Computed values

We ran TPSS on Ca2VO4 (I4/mmm) (remark: doubtful: it includes the strain energy of another functional's geometry) and found that its ΔHf is -2.8 eV/atom.